First-principles data

PdCrTe$_4$ (space group C2/m, no. 12) by r²SCAN+rVV10 → net magnetic moment μ 0.00 μB per atom
Na$_3$Li$_2$Co$_3$N$_3$ (space group P$\bar{6}$2m, no. 189) by r2SCAN → net magnetic moment μ 0.00 μB per atom
Cs$_3$SbCl$_7$ (space group P4/mbm, no. 127) by r²SCAN+rVV10 → net magnetic moment μ 0.00 μB per atom
K4CuSi2O7 (space group P-1) by r²SCAN+U → net magnetic moment μ 0.00 μB per atom
K$_4$CuV$_5$O$_{15}$Cl (space group P4, no. 75) by r²SCAN+U → net magnetic moment μ 0.04 μB per atom
C10H8Cl2CoN2 (space group P-1) by r²SCAN+rVV10 → net magnetic moment μ 0.13 μB per atom
YCo (space group Pm$\bar{3}$m, no. 221) by r2SCAN → net magnetic moment μ 0.00 μB per atom; vs experimental value: YCo (amorphous): saturation moment per atom 0.3 μB (film, 4.2 K)
Ce$_2$OSe$_2$ (space group Ibam, no. 72) by r2SCAN → net magnetic moment μ 0.40 μB per atom
Ti$_2$VAl (space group Cmcm, no. 63) by r2SCAN → net magnetic moment μ 0.47 μB per atom
EuPtSi (space group P2$_1$3, no. 198) by r2SCAN → net magnetic moment μ 2.32 μB per atom
Ti$_2$NiPt$_2$CuZn$_2$ (space group P$\bar{4}$m2, no. 115) by r2SCAN → net magnetic moment μ 0.00 μB per atom
MnSn$_2$S$_3$ (space group Pnma, no. 62) by r²SCAN+rVV10 → net magnetic moment μ 0.00 μB per atom
Ca3Ti2Si4O14 (space group C2/c) by r²SCAN+U → net magnetic moment μ 0.09 μB per atom
PbU3O8 (space group P-1) by r²SCAN+U → net magnetic moment μ 0.33 μB per atom
Tl$_3$Mg$_2$CoF$_9$ (space group P$\bar{3}$m1, no. 164) by r²SCAN+U → net magnetic moment μ 0.00 μB per atom
Ni$_{14}$ZnIn (space group Amm2, no. 38) by r2SCAN → net magnetic moment μ 0.54 μB per atom
Ag1 Br4 Fe1 Tl1 (space group I-4, #82) by r²SCAN+U+rVV10 → net magnetic moment μ 0.57 μB per atom
MnAl5 (space group P-62m) by r2SCAN → net magnetic moment μ 0.00 μB per atom
KNiPaTe3 (space group P21/m) by r²SCAN+rVV10 → net magnetic moment μ 0.01 μB per atom
SrCu$_2$(SeO$_3$)$_2$Cl$_2$ (space group P2$_1$, no. 4) by r2SCAN → net magnetic moment μ 0.00 μB per atom
K2BaPuO6 (space group P21/c) by r2SCAN → net magnetic moment μ 0.00 μB per atom
NbMnGe (space group P$\bar{6}$2m, no. 189) by r2SCAN → net magnetic moment μ 0.00 μB per atom
CePt$_4$Ge$_{12}$ (space group Im$\bar{3}$, no. 204) by r2SCAN → net magnetic moment μ 0.00 μB per atom
ZnRhPuO$_6$ (space group P$\bar{3}$1c, no. 163) by r2SCAN → net magnetic moment μ 0.00 μB per atom
Rb$_2$TaBr$_4$F$_2$ (space group C2/m, no. 12) by r²SCAN+rVV10 → net magnetic moment μ 0.00 μB per atom
RbLiCoCl$_4$ (space group P2$_1$/m, no. 11) by r²SCAN+U+rVV10 → net magnetic moment μ 0.00 μB per atom
MnVF4 (space group P21/c) by r²SCAN+U → net magnetic moment μ 0.00 μB per atom
Cs$_2$YNpSe$_4$ (space group P2/m, no. 10) by r²SCAN+rVV10 → net magnetic moment μ 0.00 μB per atom
Mg$_3$NpZr$_2$N$_6$ (space group C2/m, no. 12) by r2SCAN → net magnetic moment μ 0.00 μB per atom
Br6 Cs2 Fe1 Hg1 (space group I4/mmm, #139) by r²SCAN+U+rVV10 → net magnetic moment μ 0.40 μB per atom
Ba4Sn2F (space group I4/mmm) by r2SCAN → net magnetic moment μ 0.00 μB per atom
CdCrSnS4 (space group Imma) by r2SCAN → net magnetic moment μ 0.34 μB per atom